O vacancy close to the o-HfO2(100)/a-Al2O3 heterointerface, distance from interface 2 into o-HfO2: 0.1 Å, site bonded to 1 aluminum and 2 hafnium atoms
functional: HSE06
remark: one site in one model; a metastable level; includes a wider rearrangement of the stack; this method missed its lab check; includes rebonding
vertical level above valence band of orthorhombic HfO2 (charge -1 to -2): 6.07 eV
relaxation energy after the vertical transition (charge -1 to -2): 0.73 eV
vertical level above valence band of orthorhombic HfO2 (charge -2 to -1): 4.34 eV
relaxation energy after the vertical transition (charge -2 to -1): 1.01 eV
mass-weighted displacement ΔQ between the charge states (-1/-2): 12.1 amu^½ Å